Computed values

r²SCAN run on interstitial oxygen in amorphous InGaZnO₄, peroxide-type site, coordination in charge state 0: O_a (Ga 1.91 Å, In 2.63 Å), O_b (In 2.17 Å, In 2.24 Å) (remark: a learned potential made the glass; not checked against measurements, and a related check on crystals missed; a single hole may be bound too weakly; one site in one model; includes a lasting rearrangement of the glass; a lower form of another sort isn't counted) finished: trap depth Ec − Et (−/0) = 0.36 eV, trap depth Ec − Et (2−/−) = 1.23 eV, acceptor ionization energy (−/0) = 0.93 eV, trap level Et − Ev (2−/−) = 0.06 eV